Within PET-OMat-S (machine-learned potential), FeCuIr4Al8 in Pmmm is found to have a bulk modulus B0 of 160 GPa.

Within PET-OMat-S (machine-learned potential), CoRuPt₂Ni₃ in Imm2 is found to have a bulk modulus B0 of 211 GPa.

Within PET-OMat-S (machine-learned potential), o-MAX TiMo₂AlC₂ is found to have a bulk modulus B0 of 211 GPa.

Within PET-OMat-S+D3(BJ) (machine-learned potential), Hf2PtNiSi2 in R3m is found to have a bulk modulus B0 of 176 GPa.

Within PET-OMat-S (machine-learned potential), Pb₄S₃Se in Pmmn is found to have a bulk modulus B0 of 48 GPa.

Within r2SCAN meta-GGA, Pt₅In₃ in Pbam is found to have a bulk modulus B0 of 183 GPa.

Within GGA-PBEsol, Sc₃PTe in P2₁/m is found to have a bulk modulus B0 of 83 GPa.

TaMo5Ir6 in Pmm2 was studied in MACE-MPA-0 (machine-learned potential), where its bulk modulus B0 equals 315 GPa.